otherwise H-terminated Si(001)-(2×1), reaction SnH3* + H* → SnH2* + H2(g) (elimination from an adsorbed fragment; the group's H leaves with the other site's H) at neighbouring atoms of two dimers in one row (Ge-SnH3 and Ge-H), 2.36 nm² cell | r2SCAN+rVV10 (remark: not checked against measurements; its electronic state is in doubt; the path's product lies well above the lowest) | pre-desorption reaction energy (to adsorbed products) 1.69 eV | ΔE_des of the gaseous product 0.03 eV
vacuum-separated ZrO2 (-101) slab containing 8 cation layers and constructed from the monoclinic structure (space group P21/c), with 3 × (O added as a peroxide) on each face per 35 Å² cell | one-shot HSE06 on r2SCAN+rVV10 orbitals and geometries (remark: not checked against measurements) | γ_surf (mean of both faces, relative to the crystal and free O2 at 0 K) 2.12 J m-2 | energy with respect to the bulk monoclinic (P21/c) phase and isolated O2 at 0 K 585.1 meV per cation | ΔE_rxn for bare film + O2 → surface peroxide, per O added (negative if exothermic) 0.554 eV | ΔIP vs. bare film (bulk VBM reference, mean of both surfaces) 1.67 eV
amorphous mixed oxide of indium, gallium and zinc in the atomic proportions 4:2:3, O atom (bonded to 2 In, 1 Ga and 1 Zn; 3.32 Å from the defect) at interstitial H (charge -1; as a hydroxyl; nearest metals In at 2.3 Å, Zn at 2.5 Å, In at 2.6 Å, Zn at 2.8 Å and In at 2.9 Å) | HSE06 on r2SCAN geometries (remark: such values missed their lab check; a learned potential made the glass; metals trap two of the electrons, and in HSE06 such forms are almost never as stable as charge +1; includes a lasting rearrangement of the glass) | ¹⁷O C_Q -2.13 MHz
pristine Cu(111), tricarbonyl(2,3-dimethylbutadiene)ruthenium adsorbed on a full inhibitor layer of acetylacetone (enol) (bound by Hacac → C5H7O2* + ½ H2; 2.7 per nm²), 1.48 nm² cell | r2SCAN+rVV10 (remark: not checked against measurements; the inhibitors move aside, over an unknown barrier) | molecular adsorption energy (negative if bound) -0.61 eV
HF2⁻-induced Si–Si cleavage of Si(SiH3)2F-SiH3 in water (cluster model for Si), 3 further explicit waters, etchant at 1 mol/L, associative path | DLPNO-CCSD(T)/CBS//B3LYP-D4 plus ωB97M-V/SMD solvation (remark: this method missed its lab check; the change with temperature is unreliable; B3LYP-D4 and ωB97M-V disagree, so the saddle may be misplaced) | decadic logarithm of the Eyring–Polanyi rate per bond in s⁻¹ at 80 °C with etchant at 1 mol dm⁻³ -2.2
S substituting for Ni at the coincidence interface of NiAl(110) with Ta-terminated WC-type TaN(0001), one solute atom per 1.51 nm², matched at 13:20 surface cells, rotated by 16.1°, TaN strained by 1.5% and -0.6% | DFT-r2SCAN (remark: not checked against measurements; an idealized interface, with no sites tried inside the TaN; the host has moments that may be an artifact; the conductor would break within itself first) | fracture-surface segregation energy of a substitutional solute relative to bulk NiAl, solute on the NiAl side (negative if bound) -3.58 eV
alpha-Al2O3 in R-3c, C on Al's site next to Si on Al's site, charge +2, atom: Si with 6 O at 1.78 to 1.86 Å, part of the defect | HSE06 ΔSCF on r2SCAN geometries (remark: such values missed their lab check; the frozen core may make Si's shifts 10 to 20% too large) | Si 2p core-level binding energy shift relative to substitutional Si on the Al site in charge state +1 -0.28 eV
gas-phase electron-impact dissociative ionization e + SiH(NH2)3 → Si(NH2)3⁺ + H + 2e | PBE0-D3(BJ)//ωB97X-D3(BJ) (remark: not checked against measurements) | thermochemical threshold at 0 K 9.25 eV